{"formula": "amorphous phase of In-Ga-Zn-O with 4:2:3 cation stoichiometry", "case": "O atom (bonded to 2 In and 1 Zn; 2.08 Å from the defect) at interstitial H (charge +1; as a hydroxyl; nearest metals In at 2.6 Å, In at 2.7 Å, In at 2.8 Å, In at 2.9 Å and Ga at 3.1 Å)", "xc": "LAK on r2SCAN geometries", "remark": "such values missed their lab check; a learned potential made the glass", "¹⁷O QCC (C_Q) [MHz]": 4.12}
{"formula": "an O dangling bond (backed by one Ge) near the interface of GeO2 on Ge(110)", "case": "1.8 Å into the amorphous GeO2 from interface 1, total charge 0, reaction: O-H → bare O + H in a nearby bond", "xc": "HSE06", "remark": "one path at one site in one model; the atom ends bonded to another, not bare; not checked against measurements", "reverse energy barrier [eV]": 0.87, "reaction energy, ΔE [eV]": 2.20}
{"formula": "GeSe2 in the amorphous state", "case": "one H2 molecule, lowest-energy site in one cell, centered 3.45 Å from the nearest atom of the pristine glass, shortest contact H–Se 3.25 Å", "xc": "r2SCAN+rVV10", "remark": "not checked against measurements; a learned potential made the glass", "energy of solution from the gas phase (negative if energetically favourable) [eV]": -0.11, "ZPE correction to E_sol [eV]": 0.05}
{"formula": "low-density amorphous structure of InGaZnO4 at 5.53 grams per cubic centimetre", "case": "O atom (bonded to 2 In, 1 Ga and 1 Zn; 3.23 Å from the defect) at an O vacancy with one H 4.3 Å away (charge +1; as H on metal; the missing O was bonded to 3 Ga and 1 Zn; the metals nearest to the vacant site are Ga at 2.1 Å, Zn at 2.2 Å, Ga at 2.4 Å, Ga at 2.5 Å and Ga at 3.1 Å)", "xc": "r2SCAN", "remark": "not checked against measurements; a learned potential made the glass; the structure isn't a minimum in HSE06; without the cell's charged background, about 0.2 eV higher per unit of positive charge; with the core hole its sign may differ", "initial-state contribution to the O 1s binding energy shift from the average over O atoms in the defect-free film [eV]": 0.44, "initial-state ΔBE(O 1s) vs. the same atom without the defect [eV]": 0.26}
{"formula": "bare molybdenum (110) substrate", "case": "band of the rock of CH3 bonded to C (mixed with the twist of CH2 bonded to C and three Mo; the lower in wavenumber of 2 such; one mode per cell) at the reacting site before the step Et* + H* → C2H6 (earlier: C2H6 dissociates at a bond to H), cell area 1.1 nm²", "xc": "r2SCAN+rVV10", "band composition (share of the assigned motion) [%]": 74}
{"formula": "dimer-reconstructed diamond(100)-(2×1) capped with one H per dimer atom", "case": "etch step (*C)2(*CH)CH + HCl(g) → (*C)(*CH)CHCl + *CH (HCl breaking the C-C back bond), 1.01 nm² surface cell", "xc": "HSE06-D3(BJ)//r2SCAN+rVV10 with a CCSD(T) cluster correction", "remark": "r2SCAN+rVV10 missed its lab check on barriers", "E(TS) − E(adsorbed reactants) [eV]": 4.28, "saddle-point energy relative to the separated-reactant asymptote [eV]": 4.14, "reverse activation barrier [eV]": 0.71, "effective barrier (largest energy rise from an earlier to a later state along the pathway) [eV]": 4.28}
{"formula": "monoclinic HfO2", "sg": "P21/c", "case": "La on Hf's site next to W on Hf's site, charge 0, spin 1/2, about C1 symmetry, nucleus: Hf with 7 O at 2.04 to 2.39 Å, 3.47 Å from the atom with the most spin", "xc": "PBEsol on HSE06 geometries", "spin-up minus spin-down electron count in the atom's Voronoi cell [electrons]": 0.010}
{"formula": "bixbyite In2O3", "sg": "Ia-3", "case": "Te on O's site, net spin 1 μB at charge +3 and 0 μB at charge +2, in a metastable form at charge +3", "xc": "HISS", "remark": "it has rearranged away from the named sites; one charge is never the lowest (negative U); such values missed their lab check", "lattice relaxation energy in charge state +3, starting from the relaxed structure of charge state +2 [eV]": 1.04, "lattice relaxation energy in charge state +2, starting from the relaxed structure of charge state +3 [eV]": 1.21}
{"formula": "Al2O3-on-silicon system with (001) substrate orientation", "case": "O atom (bonded to 1 H at 0.98 Å and 2 Al at 1.86 to 1.93 Å; bonded to the added H; 2.3 Å into the amorphous Al2O3 from the interface) at an O vacancy with added 2 H (charge +2; 1.0 Å into the amorphous Al2O3 from the interface) in a stack", "xc": "r2SCAN ΔSCF on HSE06 geometries", "remark": "atoms' shifts narrowly missed their lab check; one small model of the interface; includes a wider rearrangement of the stack; the passivant doesn't stay bonded at the defect", "O 1s binding energy shift relative to the average inside the defect-free amorphous Al2O3 [eV]": 2.05}
{"formula": "Ga vacancy near the interface of a HfO2 layer on a GaAs(110) substrate", "case": "GaAs side of interface 2 (lower (110) face, against HfO2), 1.1 Å deep, coordinated by 3 As + 1 O", "xc": "TASK", "remark": "one site in one model; a metastable level in HSE06; includes a wider rearrangement of the stack; the defect moves or rebonds away from this site; not converged with the cell's size; the same calculation in HSE06 missed its lab check", "thermodynamic charge transition level ε(-1/-2) referenced to the GaAs valence band maximum [eV]": 1.03}
{"formula": "elementary step CH3CH2C* → CH3CHC* + H* on the Al/Cu-terminated η2-CuAl(001) surface, with cell axes ordered b < c < a", "xc": "rev-vdW-DF2", "remark": "this method missed its lab check", "forward activation barrier from the adsorbed reactant [eV]": 1.11}
{"formula": "Ti on Hf's site in a stack of monoclinic HfO2(010) between Mo(110) electrodes", "case": "2.6 angstrom from the electrode's outer atomic plane at interface no. 1, bonding partners 1 Mo and 5 O, 9.4×10¹³ per square centimetre", "xc": "LAK", "remark": "one site in one model", "electrons donated by the defect to the electrode (Bader)": -0.19, "QTAIM atomic charge of Ti [e]": 2.03}
{"formula": "ordered Hf0.5Zr0.5O2", "sg": "No. 7", "case": "silver-for-hafnium substitution, polar orthorhombic phase, Hf and Zr in alternate (001) planes, charge -2, spin 1/2, about C1 symmetry, nucleus: Zr with 7 O at 2.05 to 2.24 Å, 3.44 Å from the atom with the most spin", "xc": "PBEsol on HSE06 geometries", "spin-up minus spin-down electron count in the atom's Voronoi cell [electrons]": -0.001}
{"formula": "RhCl(CO)2(a) → RhCl(CO)(a) + CO(a) on zinc-precovered rhodium (111) at 15.9 Zn nm⁻²", "case": "surface cell area 1.01 nm²", "xc": "harmonic transition-state theory on optB88-vdW//rev-vdW-DF2", "remark": "the same calculation in rev-vdW-DF2 missed its lab check on clean surfaces' barriers; it may split as it lands; may be too fast, as any rise to the separated fragments isn't counted", "base-10 logarithm of the forward reaction rate constant in s⁻¹ at 200 °C": 2.7, "base-10 logarithm of the forward reaction rate constant in s⁻¹ at 300 °C": 4.4, "base-10 logarithm of the forward reaction rate constant in s⁻¹ at 400 °C": 5.6}
{"formula": "AgCl (100) surface", "case": "reaction Ag(C2H5)* → Ag vacancy + Ag(C2H5)(g) at a top Ag atom (originally bonded to 4 Cl), 1.81 nm² surface cell", "xc": "HSE06-D3(BJ)//r2SCAN+rVV10", "remark": "not checked against measurements; a state may be metastable; the whole slab distorted, so it may not be the real surface", "etch product desorption energy [eV]": 2.43}
{"formula": "amorphous ternary oxide containing indium and gallium in a mole ratio of 1 to 1", "case": "O atom (bonded to 2 In and 1 Ga; 2.87 Å from the defect) at an O vacancy with one H 4.3 Å away (charge -1; as H on metal; the missing O was bonded to 1 In and 2 Ga; the metals nearest to the vacant site are Ga at 1.6 Å, Ga at 1.7 Å, In at 1.8 Å, Ga at 2.7 Å and Ga at 4.2 Å)", "xc": "r2SCAN", "remark": "such values missed their lab check; a learned potential made the glass; metals trap two of the electrons, and in HSE06 such forms are almost never as stable as charge +1", "¹⁷O QCC (C_Q) [MHz]": 4.29, "electric field gradient asymmetry parameter": 0.65}
{"formula": "splitting of surface-bound HI into surface-bound H and I on (112)-oriented, Si-terminated tetragonal MoSi2 predosed with oxygen to a surface density of 14.5 atoms/nm²", "case": "surface cell area 1.24 nm²", "xc": "harmonic transition-state theory on r2SCAN+rVV10//rev-vdW-DF2", "remark": "the same calculation in rev-vdW-DF2 missed its lab check on clean surfaces' barriers; the surface itself rearranges; the layer rearranges into a lower form than its reference; the layer has a lower arrangement that the search missed; may include a further rebuilding of the surface", "log₁₀(k_−1/s⁻¹), reverse step, per site with θ = 1 for each reacting adsorbate, T = 300 °C": -11.4}
{"formula": "water-phase oxidation of Ge-H in the SiGe model cluster GeH2(SiH3)-H by H2O2 with HCl", "case": "3 more explicit waters, c(etchant) = 1 mol/L, etchant preassembled, oxidation in one step", "xc": "ωB97M-V/C-PCM//B3LYP-D4", "remark": "this method missed its lab check; the change with temperature is unreliable; B3LYP-D4 and ωB97M-V disagree, so the saddle may be misplaced; probably too high, as this functional overestimates saddles with a long O-O bond; ωB97M-V's barriers for Ge and SiGe are far above those from measured etch rates", "decadic logarithm of the Eyring–Polanyi rate per bond in s⁻¹ at 80 °C with the pre-formed etchant complex at 1 mol dm⁻³": -7.9}
{"formula": "SiO2(101) (α-cristobalite) with 4.9 Si-H per nm²", "case": "O atom (in C5H9O2; bonded to C, and to Si of the surface; accepting an H bond from O) of reacted acetylacetone (enol) (turned into C5H9O2 (with H from the slab, on Si)), adsorbate coverage of 0.61 per nm²", "xc": "HSE06 ΔSCF on r2SCAN+rVV10 geometries", "remark": "not checked against measurements; other products may be lower", "O 1s XPS chemical shift from O bound to C in gas-phase acetylacetone (Hacac) [eV]": 0.34}
{"formula": "clean 4H-SiC(11-20) surface", "case": "C atom (in C2H5S; bonded to 2 H, C and S) of reacted EtSH (split into C2H5S (on Si) and H (on C)), adsorbate coverage of 0.93 per nm²", "xc": "PBEsol ΔSCF on r2SCAN+rVV10 geometries", "remark": "not checked against measurements; other products may be lower", "core-level C 1s binding-energy shift relative to C bonded to 2 H, C and S in gaseous EtSH [eV]": -1.46}
{"formula": "cerium-doped ZrO2, antipolar orthorhombic phase (Pbca), dopant concentration 6.25% of cation sites", "case": "epitaxially strained to the (111) plane of the polar phase at +1% biaxial strain, in its own lowest-energy orientation, single Zr30Ce2O64 SQS", "xc": "r2SCAN", "remark": "not checked against measurements", "short lattice constant of the pseudocubic cell [Å]": 5.107, "b_pc (a_pc ≤ b_pc ≤ c_pc) [Å]": 5.141, "longest pseudocubic lattice constant [Å]": 5.311}
{"formula": "diamond-cubic Ge", "sg": "Fd-3m", "case": "interstitial Fe, at the measured lattice, charge +1, spin 3/2, about C3v symmetry, nucleus: Ge with 4 Ge at 2.45 to 2.52 Å and 1 Fe at 2.52 Å, 2.52 Å from the atom with the most spin, mean of 3 alike", "xc": "PBEsol on HSE06 geometries", "remark": "the isotropic part lacks core polarization", "a_iso(⁷³Ge) [MHz]": 0.52, "uniaxial part (A∥ − A_iso)/2 of the Ge-73 hyperfine tensor [MHz]": 0.67}
{"formula": "the gas-phase ligand exchange CuI + SiCl4 → CuCl + SiCl3I", "xc": "PW6B95-D3(BJ)//ωB97X-D3(BJ)", "remark": "not checked against measurements", "enthalpy change from reactants to products at 298 K [kJ/mol]": 63.2}
{"formula": "dissociation of adsorbed SiCl2OCH3 into adsorbed CH3O and SiCl2 on Si-terminated ZrSi2(021) (lattice parameters c < a < b)", "xc": "harmonic transition-state theory on optB88-vdW//rev-vdW-DF2", "remark": "the same calculation in rev-vdW-DF2 missed its lab check on barriers", "base-10 logarithm of the forward reaction rate constant in s⁻¹ at 200 °C": 1.6, "base-10 logarithm of the forward reaction rate constant in s⁻¹ at 300 °C": 3.5, "base-10 logarithm of the forward reaction rate constant in s⁻¹ at 400 °C": 4.9, "log₁₀(k_−1/s⁻¹), reverse step, per site with θ = 1 for each reacting adsorbate, T = 300 °C": 1.9}
{"formula": "amorphous In-Ga-Zn oxide (In:Ga:Zn = 1:4:1)", "case": "O atom (bonded to 2 Ga at 1.85 to 1.88 Å), defect-free, quenched sample 7", "xc": "r2SCAN with semicore states", "remark": "such values missed their lab check; a learned potential made the glass", "¹⁷O QCC (C_Q) [MHz]": 5.83}
{"formula": "amorphous Zn2SiO4", "case": "reaction Si-O + NH3 → Si-NH2 + H-O of one molecule with one Si-O bond, at one 1.65 Å bond picked for a low product, with the attacked Si bonded to 4 O, and the leaving O to 1 Si and 2 Zn at angles of 119° and 123° to the bond", "xc": "r2SCAN+rVV10", "remark": "a learned potential made the glass; other bonds change too", "ZPE(pre-reaction complex) − ZPE(free molecule) − ZPE(empty glass) [eV]": 0.20, "reaction-energy zero-point correction ΔZPE (free gas and pristine glass as reference) [eV]": 0.12}
{"formula": "complexation equilibrium [Cu(H2O)6]²⁺ + C5H10NO2S⁻ ⇌ [Cu(C5H10NO2S)(H2O)3]⁺ + 3 H2O in water", "case": "ligand, in any protonation state: L-methioninate", "xc": "PBE0-D3(BJ)/SMD//B3LYP-D4 with no outer waters", "remark": "the same calculation in ωB97M-V/SMD missed its lab check; the method's mean absolute error on like measurements is 10.0 log units", "log10 of the stability constant at 25 °C": 22.7}
{"formula": "RuOF4* on F-precovered Ru(0001), 11.8 F nm⁻²", "case": "surface cell area 1.02 nm²", "xc": "rev-vdW-DF2", "d_Ru–F of the adsorbed species [Å]": 1.85, "d_Ru–O of the adsorbed species [Å]": 1.62}
{"formula": "MgF2 (110) surface", "case": "reaction Mg(THF)* + THF(g) → Mg(THF)2* at a top Mg atom (originally bonded to 5 F), 1.58 nm² surface cell", "xc": "RPBE//r2SCAN+rVV10", "remark": "not checked against measurements; a state may be metastable", "reaction energy of ligand uptake [eV]": 0.91}
{"formula": "hydroxylated α-Al2O3(0001) surface with 15.3 bridging OH groups per nm²", "case": "C atom (in a molecule with no bond to the surface; bonded to 3 H and O) of intact adsorbed SiMe3(OMe), adsorbate coverage of 0.73 per nm²", "xc": "PBEsol ΔSCF on r2SCAN+rVV10 geometries", "remark": "its lab check passed, but had no case like this", "C 1s BE (vs. E_vac of the adsorbate-free surface, one-point calibration to experiment) [eV]": 291.07}
{"formula": "BN", "sg": "No. 216", "case": "interstitial antimony, lowest-energy structure on the migration pathway", "xc": "PBEsol", "remark": "a rival form or path lies close; not checked against measurements", "min eig(P_ij), elastic dipole tensor, q = -1, E_F − E_VBM = 0 (positive for expansion) [eV]": 46.8, "second-largest principal value of the elastic dipole tensor P_ij at q = -1 with the Fermi level at the valence band edge (positive sign for expansion) [eV]": 65.6, "maximum eigenvalue of the elastic dipole tensor P_ij for q = -1 and E_F = E_VBM (positive = expansive) [eV]": 96.5}
{"formula": "RuCl2(CO)3* → RuCl(CO)3* + Cl* over RuSi(110) in the CsCl structure type, Ru/Si-terminated, carrying 6.2 CH3/nm²", "case": "surface cell area 0.97 nm²", "xc": "r2SCAN+rVV10//rev-vdW-DF2", "remark": "the same calculation in rev-vdW-DF2 missed its lab check on clean surfaces' barriers; the surface itself rearranges; the layer rearranges into a higher form than its reference, and a lower one may exist; an adsorbed state may be short-lived; the barrier may be too high, as the path starts above the reactants' lowest state; the saddle has no imaginary mode on a rigid slab", "forward activation barrier from the adsorbed reactant [eV]": 0.56}